Crystal, Symmetry, Method, Result
tetragonal YRuSi3, I4mm, r2SCAN, Y 4d partial density of states at the Fermi level per eV per Y atom 0.32; Ru 4d partial density of states at the Fermi level per eV per Ru atom 0.47; Si 3p partial density of states at the Fermi level per eV per Si atom 0.21
orthorhombic TaNb12Al3, Pmmm, r2SCAN, Ta 5d partial density of states at the Fermi level per eV per Ta atom 0.73; Nb 4d partial density of states at the Fermi level per eV per Nb atom 1.16; Al 3p partial density of states at the Fermi level per eV per Al atom 0.31
tetragonal Mg6ZnSn, P4/mmm, r2SCAN, Zn 3d partial density of states at the Fermi level per eV per Zn atom 0.006; Sn 5s partial density of states at the Fermi level per eV per Sn atom 0.036; Sn 5p partial density of states at the Fermi level per eV per Sn atom 0.41
monoclinic Ba3Sr2Au3, Cm, r2SCAN, Ba 5d partial density of states at the Fermi level per eV per Ba atom 0.86; Sr 4d partial density of states at the Fermi level per eV per Sr atom 0.63; Au 5d partial density of states at the Fermi level per eV per Au atom 0.025
Zr2MnAu, P4/mmm, r2SCAN, Zr 4d partial density of states at the Fermi level per eV per Zr atom 0.77; Mn 3d partial density of states at the Fermi level per eV per Mn atom 0.24; Au 5d partial density of states at the Fermi level per eV per Au atom 0.087
monoclinic Ni8Ga2Si, C2/m, r2SCAN, Ni 3d partial density of states at the Fermi level per eV per Ni atom 0.91; Ga 4s partial density of states at the Fermi level per eV per Ga atom 0.059; Ga 4p partial density of states at the Fermi level per eV per Ga atom 0.26; Si 3p partial density of states at the Fermi level per eV per Si atom 0.28
Sr2NiRhIn4, Amm2, r2SCAN, Sr 4d partial density of states at the Fermi level per eV per Sr atom 0.33; Ni 3d partial density of states at the Fermi level per eV per Ni atom 0.44; Rh 4d partial density of states at the Fermi level per eV per Rh atom 0.53; In 5s partial density of states at the Fermi level per eV per In atom 0.049; In 5p partial density of states at the Fermi level per eV per In atom 0.42
Cd2InBi5, Cm, r²SCAN+rVV10, Cd 4d partial density of states at the Fermi level per eV per Cd atom 0.008; In 5s partial density of states at the Fermi level per eV per In atom 0.18; In 5p partial density of states at the Fermi level per eV per In atom 0.21; Bi 6s partial density of states at the Fermi level per eV per Bi atom 0.028; Bi 6p partial density of states at the Fermi level per eV per Bi atom 0.43
monoclinic Ba3Sr2LaTe6, C2/m, r²SCAN+rVV10, Ba 5d partial density of states at the Fermi level per eV per Ba atom 0.38; Sr 4d partial density of states at the Fermi level per eV per Sr atom 0.19; La 5d partial density of states at the Fermi level per eV per La atom 0.96; La 4f partial density of states at the Fermi level per eV per La atom 0.12; Te 5s partial density of states at the Fermi level per eV per Te atom 0.001; Te 5p partial density of states at the Fermi level per eV per Te atom 0.028
cubic Sc6CBi2, Fm-3m, r2SCAN, Sc 3d partial density of states at the Fermi level per eV per Sc atom 0.76; C 2p partial density of states at the Fermi level per eV per C atom 0.052; Bi 6s partial density of states at the Fermi level per eV per Bi atom 0.015; Bi 6p partial density of states at the Fermi level per eV per Bi atom 0.051
tetragonal MnPdAl2, P4/mmm, r2SCAN, Mn 3d partial density of states at the Fermi level per eV per Mn atom 0.74; Pd 4d partial density of states at the Fermi level per eV per Pd atom 0.18; Al 3p partial density of states at the Fermi level per eV per Al atom 0.24
monoclinic Fe2SnSb2, C2/c, r2SCAN, Fe 3d partial density of states at the Fermi level per eV per Fe atom 0.94; Sn 5s partial density of states at the Fermi level per eV per Sn atom 0.035; Sn 5p partial density of states at the Fermi level per eV per Sn atom 0.37; Sb 5s partial density of states at the Fermi level per eV per Sb atom 0.029; Sb 5p partial density of states at the Fermi level per eV per Sb atom 0.28
orthorhombic MnRuSi, Pnma, r2SCAN, Mn 3d partial density of states at the Fermi level per eV per Mn atom 0.30; Ru 4d partial density of states at the Fermi level per eV per Ru atom 0.50; Si 3p partial density of states at the Fermi level per eV per Si atom 0.27
hexagonal Yb3Si5, P-62m, r2SCAN, Yb 5d partial density of states at the Fermi level per eV per Yb atom 0.39; Yb 4f partial density of states at the Fermi level per eV per Yb atom 1.44; Si 3p partial density of states at the Fermi level per eV per Si atom 0.23
orthorhombic Mg5MoRh6, Immm, r2SCAN, Mo 4d partial density of states at the Fermi level per eV per Mo atom 0.59; Rh 4d partial density of states at the Fermi level per eV per Rh atom 0.43
tetragonal ScMgZr2O, P4/mmm, r2SCAN, Sc 3d partial density of states at the Fermi level per eV per Sc atom 0.56; Zr 4d partial density of states at the Fermi level per eV per Zr atom 0.88; O 2p partial density of states at the Fermi level per eV per O atom 0.069